First-principles data

According to RPBE//rev-vdW-DF2, Nb2B3 (Cmcm) (remark: not checked against measurements) has an E$_{form}$ of -0.77 eV/atom. According to RPBE//rev-vdW-DF2, Nb$_3$Si$_2$ (P4/mbm) has an E$_{form}$ of -0.65 eV/atom.